| crystal | space group | case | method | remark | result |
|---|---|---|---|---|---|
| Cd₂ZnSTe₂ | No. 156 | - | LDA | - | formation energy -0.39 eV/atom |
| Sn₂Au₂Ba | No. 11 | - | GGA-PBEsol | - | lowest optical phonon at the zone centre (negative if imaginary) 29.42 cm⁻¹ |
| AgNaK₂F₆ | No. 225 | - | GGA-PBEsol | doubtful: the cells may be in different spin or electronic states, so their differences needn't come from the stated change; without LO-TO splitting | highest zone-center phonon frequency 479 cm-1 |
| platinum monoboride | No. 62 | - | GGA-PBEsol | - | formation energy -0.06 eV/atom |
| H₄CuO₂Br₂ | No. 12 | - | GGA-PBEsol | not the ground state | lowest optical phonon at the zone centre (negative if imaginary) -181.7 cm⁻¹ |
| RbCs₃Te₄ | No. 6 | - | r²SCAN | - | mean electronic relative permittivity 4.831; long-wavelength refractive index (mean over directions) 2.198 |
| Co2IrZn | P4/mmm | - | r²SCAN | - | density 12.32 g/cm³; mean distance to the nearest neighbour 2.574 Å; lattice constant a 3.640 Å; lattice constant c 3.817 Å; mean distance from the Co site to its 12 nearest neighbours 2.616 Å |
| AgScI4 | I-4 | at 3 GPa | HSE | - | calculated smallest direct gap 3.699 eV |
| ZnFe₂Y | No. 160 | - | PET-OMat-S (machine-learned potential) | - | formation energy -0.06 eV/atom |
| Sn₂Be₂P₃As | No. 5 | (001) in-plane biaxial strain of +2.4% | GGA-PBEsol | - | volume 20.7 Å³/atom |
| Ru₁₀TiTa | No. 44 | - | AM05 | - | density of states within about 0.4 eV of the Fermi level 1.052 states/eV per atom |
| Ag2Sn | Cmcm | - | r²SCAN | - | volume 19.8 Å³/atom |
| SnGeO4 | Cmmm | +3% biaxial strain in the (001) plane | HSE | - | calculated band gap 2.61 eV |
| Cu3TaS2Te2 | Cmm2 | +3% uniaxial strain along [010] | GGA-PBEsol | without LO-TO splitting | highest zone-center phonon frequency 404 cm-1 |
| Co4Si | I4/m | - | LDA | - | density of states within about 0.4 eV of the Fermi level 1.436 states/eV per atom; spin polarisation near the Fermi level -31.70 %; largest spin moment on one atom 1.046 μB |
| Ti₂HfGeC₄ | No. 156 | - | PBEsol on HSE06 bands+SOC | - | electron mobility at 300 K (mean over directions) 216.9 cm²/(V s); electron mobility at 300 K (in the basal plane) 182.6 cm²/(V s); electron mobility at 300 K (along c) 285.4 cm²/(V s); hole mobility at 300 K (mean over directions) 25.05 cm²/(V s); hole mobility at 300 K (in the basal plane) 10.22 cm²/(V s); hole mobility at 300 K (along c) 54.72 cm²/(V s) |
| Zn₃Ti₂Hf | No. 123 | - | PBEsol+DMFT | - | largest lasting moment of a d shell in the paramagnet 0.174 μB; largest instantaneous moment of a d shell 1.739 μB; mass enhancement of the quasiparticles 1.197 |
| LiAu₃ | No. 69 | - | mBEEF | - | density of states within about 0.4 eV of the Fermi level 0.214 states/eV per atom |
| ZnY₅ | No. 123 | - | HSE | - | density of states within about 0.2 eV of the Fermi level 1.024 states/eV per atom |
| Zn₃S₂Te | No. 186 | - | LDA | doubtful: it includes the strain energy of another functional's geometry | formation energy -0.65 eV/atom |
| AlGa₂Ca₄ | No. 166 | - | r2SCAN+SOC | - | volume 27.8 Å³/atom |
| InTlCs₂Br₄ | No. 10 | - | r²SCAN | without LO-TO splitting | highest zone-center phonon frequency 89 cm-1 |
| Ba2Nb2O7 | C2/m | +3% uniaxial strain along [010], other dimensions held | mBEEF | - | calculated band gap 4.89 eV |
| Al₂Ag₂STeSe₂ | No. 5 | (001) in-plane biaxial strain of -1% | GGA-PBEsol | - | volume 24.2 Å³/atom |